First-principles data

PbZnTe<sub>2</sub> in P3m1, trigonal | DFT-r2SCAN | effective mass of electrons: 0.11 m_e